Calculated properties

With r²SCAN on HSE06 geometries, we obtain for C on Si's site next to interstitial Co in diamond cubic Si [Fd-3m] (charge 0, spin 1/2, about C2v symmetry, nucleus: Si with 4 Si at 2.36 to 2.44 Å, 4.7 Å from the atom with the most spin, mean of 2 alike) a N↑ − N↓ in the atom's Voronoi cell of -0.002 electrons.